4H-Ag
functional: DFT (r2SCAN)
density ρ: 10.35 g/cc
ΔE vs. competing phases: 3 meV atom⁻¹
crystal binding energy relative to isolated atoms: 2.87 eV per atom
N(EF): 0.26 per eV per atom
observed: Ag (Fm-3m): density = 10.5 g/cm³ (bulk); Ag (fcc, Fm-3m): cohesive energy = 2.97 eV per atom

VNa3O4 [No. 14]
functional: DFT (r2SCAN)
energy gain on self-trapping of an excess electron: 0.88 eV
depth of the electron polaron state below the conduction band minimum: 2.06 eV
depth of the self-trapped electron level on V: 2.06 eV

Sm6Cu16Al7 [R3m]
functional: DFT (r2SCAN)
formation energy from the elements: -0.33 eV per atom

Fe2CeSi2 [No. 139]
functional: DFT (r2SCAN)
formation energy from the elements: -0.51 eV per atom